monoclinic SnGeS3 [P21/c, No. 14] / r2SCAN+rVV10 / density ρ 3.90 g/cm3 / energy relative to competing phases -5 meV per atom / E_coh 3.80 eV atom⁻¹ [experiment: density = 3.879 g/cm³ (monoclinic, calculated from X-ray cell)]
clinopyroxene NaCrGe2O6, temperature: 300, mass of: Na, mass: 7.0 / Boltzmann equation in r2SCAN+U, with Na's mass set to 7 / r2SCAN+U BTE mode-averaged phonon linewidth normalized by frequency at 300 K with mass substitution on one element 2.31 % / relative coherence contribution to the lattice thermal conductivity at 300 K (BTE, r2SCAN+U, mass of one element modified) 8.13 % / four-phonon scattering fraction for heat-carrying phonons at 300 K (BTE, r2SCAN+U, one element's mass changed) 17.5 % / phonon mean free path at 50% cumulative lattice thermal conductivity at 300 K (BTE, r2SCAN+U, one element's mass changed) 31.2 nm
cubic lanthanum iron antimonide LaFe4Sb12 [Im-3, No. 204] / r2SCAN / formation energy per atom -0.1 eV atom⁻¹
cubic GeSi7 (310) surface [P-43m, No. 215] / r2SCAN / surface energy per unit area 1.5 J/m²